Simulation summary

## Ga3AsO6 in P-3
r2SCAN+D4 results
volume per atom: 11.3 Å3/atom

## Ni2GaAl2Ge (nickel gallium aluminum germanide) in P-4m2
r²SCAN results
volume per atom: 14.7 Å3/atom

## Ba3Pb5S8 (barium lead sulfide) in R3m
r2SCAN+rVV10 results
volume per atom: 28.9 Å3/atom

## Rh3In2S2 (rhodium indium sulfide) in R-3m
r²SCAN results
volume per atom: 17.8 Å3/atom

## CaEuSnCl6 (calcium europium tin chloride) in P3m1
r2SCAN+rVV10 results
volume per atom: 26.3 Å3/atom

## Na2PdH4 (sodium palladium hydride) in I4/mmm
r²SCAN results
volume per atom: 13.0 Å3/atom

## Dion–Jacobson layered perovskite CsBa2Ta3O10
r²SCAN results
volume per atom: 15.6 Å3/atom

## K3CuW2O8 (potassium copper tungsten oxide) in P-1
r²SCAN results
volume per atom: 17.2 Å3/atom

## lithium cyanate (LiOCN) in R3m
HSE06+D3 results
volume per atom: 10.5 Å3/atom

## Ba5Hf3Sb2O15 in C2/m
r²SCAN results
volume per atom: 14.9 Å3/atom

## LaTiN2 in P4/nmm
PBEsol results
volume per atom: 14.0 Å3/atom

## GeSb2O5 in C2/c
PBEsol results
volume per atom: 17.8 Å3/atom

## spinel cadmium indium selenide in Fd-3m
r²SCAN results
volume per atom: 26.7 Å3/atom

## LiAu2In in Fm-3m
r²SCAN results
volume per atom: 17.6 Å3/atom

## CaPtN (calcium platinum nitride) in P-6m2
r2SCAN+rVV10 results
volume per atom: 19.5 Å3/atom

## Li3NbS4 (lithium niobium sulfide) in P-43m
r²SCAN results
volume per atom: 27.9 Å3/atom